Calculated properties

According to r2SCAN+U+rVV10, K2MnI2Cl2 (C2/m) has a maximum local spin magnetic moment μ_spin within a sphere of 4.37 μ_B.

At the DFT-r2SCAN level, Ba3MgAg2 (P4/mmm) shows an unscreened Drude plasma energy of 3.72 eV, a lowest plasmon energy of 8.60 eV, a solar-weighted absorptance of an optically thick sample of 46 %, a visible light transmission (VLT) through a 10 nm film of 38 %, a width of the photon-energy range with hyperbolic dispersion of 0.00 eV and an avg. Im ε_inter for λ from 800 to 2500 nm of 12.

At the DFT-r2SCAN level, LiH2AsO4 (lithium dihydrogen arsenate) (Pna2_1, no. 33) shows a single-crystal elastic constant C44 of 19.9 GPa, a single-crystal elastic constant C55 of 16.9 GPa and a single-crystal elastic constant C66 of 19.6 GPa.

At the r2SCAN+rVV10 level, (C6H8N2)(C6Br2F4) (P-1, no. 2) shows a single-crystal elastic constant C11 of 14.8 GPa, a single-crystal elastic constant C12 of 12.1 GPa, a single-crystal elastic constant C13 of 13.4 GPa, a single-crystal elastic constant C22 of 23.1 GPa, a single-crystal elastic constant C23 of 12.2 GPa and a single-crystal elastic constant C33 of 24.0 GPa.

According to DFT-r2SCAN, LaZnSn (P-6m2, no. 187) has an average volume of lanthanum atoms by Bader partitioning of 25.1 Å^3, an average volume of zinc atoms by Bader partitioning of 22.0 Å^3 and an average volume of tin atoms by Bader partitioning of 32.2 Å^3.

At the DFT-r2SCAN level, spinel magnesium indate shows an E_above_hull of 39 meV atom⁻¹, a cohesive energy (E_coh) of 4.69 eV atom⁻¹ and a ρ of 5.90 g/cm3.

According to DFT-r2SCAN, Mg14FeBi (P-6m2, no. 187) has a Fe 3d orbital occupancy per atom of 6.7, an occupied Fe 3d band center relative to the Fermi level of -3.00 eV, a Bi 6s orbital occupancy per atom of 1.9, an occupied Bi 6s band center relative to the Fermi level of -11.54 eV, a Bi 6p orbital occupancy per atom of 4.7 and an occupied Bi 6p band center relative to the Fermi level of -3.43 eV.

At the r2SCAN+U level, Zr11VO24 (Pmm2, no. 25) shows a magnetization of 0.029 T.

According to r2SCAN+rVV10, C14H14CuN4O6 (P-1, no. 2) has a magnetization of 0.031 T.

At the DFT-HSE06 level, PtHBr (Ama2, no. 40) shows a calculated band gap Eg of 2.6 eV.

At the r2SCAN+rVV10 shifted to the HSE06 gap level, Cs3Ca2Br4Cl3 (Immm, no. 71) shows a na(589 nm) of 1.70, a refractive index along the b axis at 589 nm of 1.71 and a refractive index along the c axis at 589 nm of 1.71.

According to r2SCAN+rVV10, LaSnTe3 (C2/m, no. 12) has a Te 5s orbital occupancy per atom of 1.7, an occupied Te 5s band centre relative to the VBM of -10.90 eV, a Te 5p orbital occupancy per atom of 4.4 and an occupied Te 5p band centre relative to the VBM of -2.40 eV.